Calculated properties

| crystal | space group | system | functional | strain perpendicular to the (110) plane [%] |
|---|---|---|---|---|
| BaAg$_2$O$_2$ | I4$_1$/amd, tetragonal | under biaxial strain of -0.5% in the (110) plane | GGA-PBEsol | 0.731 |